DFT results

| Compound | Case | Method | Remark | per-cell infrared absorption intensity summed over x and y in the surface plane [km/mol] |
|---|---|---|---|---|
| clean Si(001)-2×1 | band of the Si-H stretch of SiH bonded to three Si (one mode per cell) at the reacting site after the step NH3(g) → NH2* + H* (at the two atoms of one dimer (bare Si and bare Si)), 2.4 nm² cell | DFT (PBEsol) | not checked against measurements; the product may have lower forms; rough, from few k-points | 27 |